DFT results

[r²SCAN+SOC] CsHg2GaSe4 (I222), (010) facet, 12.4 Å film (remark: doubtful: it includes the strain energy of another functional's geometry): γ_surf = 0.13 J/m^2
[SCAN+rVV10] Ti2TaBi (P4/mmm), (110) facet, 12.3 Å film (remark: doubtful: it includes the strain energy of another functional's geometry): γ_surf = 1.56 J/m^2
[PET-OMAD-S (machine-learned potential)] caesium borohydride (F-43m), (001) facet, 14.4 Å film: γ_surf = 0.08 J/m^2
[r²SCAN+D3(BJ)-ATM] SrPd2ZnAl (I-4m2), (100) facet, 6.3 Å film: γ_surf = 1.18 J/m^2
[PBEsol] Ag8Ge (I4/mmm), (100) surface, 17.2 Å film: γ_surf = 1.14 J/m^2
[r²SCAN+rVV10+SOC] In2SnBr2I2 (C2/m), (001) surface, 15.0 Å film (remark: doubtful: it includes the strain energy of another functional's geometry): γ_surf = 0.18 J/m^2
[PET-MAD-S 1.6 (machine-learned potential)] TlSbO4 (Cmmm), (100) facet, 6.9 Å film: γ_surf = 1.66 J/m^2
[HSE06] Pd5Au (C2/m), (010) facet, 8.3 Å film (remark: doubtful: it includes the strain energy of another functional's geometry): γ_surf = 1.50 J/m^2
[HSE06] L21 NbCo2Ga, (110) facet, 4.2 Å film (remark: doubtful: it includes the strain energy of another functional's geometry): γ_surf = 2.41 J/m^2
[PBEsol] β-BFO, (100) facet, 8.3 Å film (remark: not the ground state; doubtful): γ_surf = 0.63 J/m^2
[MACE-MPA-0 (machine-learned potential)] YBiO3 (R-3), (10-11) surface, 9.8 Å film: γ_surf = 0.72 J/m^2
[r²SCAN+D3(BJ)-ATM] PtCuAl4 (C2/m), (100) facet, 6.7 Å film: γ_surf = 1.57 J/m^2